| compound | space group | system | theory | work function Φ [eV] |
|---|---|---|---|---|
| Ni6Zn2C | Fm-3m | (111) surface, 16.6 Å film | r2SCAN+rVV10 | 5.31 |